optB86b-vdW run on monoclinic Zn₄PdPt (C2/m, monoclinic) finished: density of states N(E) averaged over approximately E_F ± 0.2 eV = 0.286 states/eV per atom
PBEsol run on LaMn3Ge2 (P63/mmc) finished: minimum optical phonon frequency ω_min at the Γ point (imaginary modes negative) = -131.4 cm^-1
r²SCAN+SOC run on rhombohedral Zr₂Be₁₇ (R3̄m, rhombohedral), neutral vacant Zr site, 38-atom cell finished: density of states N(E) averaged over approximately E_F ± 0.4 eV = 0.170 states/eV per atom
PBEsol+D3 run on monoclinic In₅CuSe₈ (C2, monoclinic), neutral vacant Se site (site 3 of 4), 28-atom cell, from the pure elements (remark: doubtful: it includes the strain energy of another functional's geometry) finished: formation energy E_f = 1.7 eV
BEEF-vdW run on tetragonal BiAu₂Mg(110) surface (P4/mmm, tetragonal), 12.1 Å film finished: electron work function = 4.4 eV
r2SCAN run on rhombohedral BiCo₂MgO₆ (R3, rhombohedral), neutral vacant Co site (site 1 of 2), 40-atom cell finished: average outward displacement of the defect's nearest neighbors = 0.118 Å, maximum displacement of a host atom from its unrelaxed position = 0.249 Å
r²SCAN+D3(BJ) run on monoclinic NbTa₂Se₆H₃ (Cm, monoclinic) finished: hole conductivity effective mass (directional harmonic mean) = 0.963 m0, Hill shear modulus = 34.79 GPa, modulus of elasticity (Hill average) = 86.01 GPa, formation energy referenced to the R3m phases of TaSe₂H and NbSe₂H = -0.721 meV/atom, Poisson's ratio from the Hill-averaged bulk and shear moduli = 0.236
PBEsol run on tetragonal Au₂TbSi₂ (I4/mmm, tetragonal) finished: average volume per atom = 18 Å³/atom